Calculated properties

compound; space group; system; method; remark; result
In3TlAl2Sb6; Pmm2; -; DFT-r2SCAN; -; volume per atom 33.5 Å³ per atom
TaPt7; C2/m; -; DFT-PBEsol; -; DOS near E_F (about ±0.2 eV) 0.751 states/eV per atom
Hf₃Zr₂SSe₉; P3m1; -; r2SCAN+D3(BJ); -; volume per atom 25.0 Å³ per atom
Hf₅C₄As; Immm; -; DFT-PBEsol; without LO-TO splitting; ω_max(Γ) 629 cm-1
NbTiIr₆ intermetallic; P6̄m2; -; PET-OMAD-S (machine-learned potential); without LO-TO splitting; ω_max(Γ) 254 cm-1
potassium gold titanium selenide (K₂Au₂TiSe₄); C222; -; DFT-PBEsol; -; volume per atom 26.1 Å³ per atom
NbNi₅ intermetallic; C2/m; -; DFT-PBEsol; without LO-TO splitting; ω_max(Γ) 269 cm-1
SbIn3Se6; P21/m; on the lattice of SbIn3S6; HSEsol; -; theoretical band gap 1.50 eV
vanadium niobium oxide (VNbO₄); P4̄m2; -; WC; -; magnetic moment per atom 0.33 μ_B/atom
hafnium niobium chromium nitride (HfNb₂Cr₂N₅); Imm2; -; DFT-PBEsol; -; "DOS near E_F (about ±0.2 eV) 0.467 states/eV per atom; spin polarization near E_F -0.47 %; maximum local spin moment 2.115 μ_B"
Mn₄RhPt intermetallic; F4̄3m; -; PET-OMat-S (machine-learned potential); not the ground state; bulk modulus K 183 GPa
zinc gallium aluminum oxide (Zn₄GaAlO₇); P6₃/mmc; -; DFT-r2SCAN; -; m_e* 0.28 m_e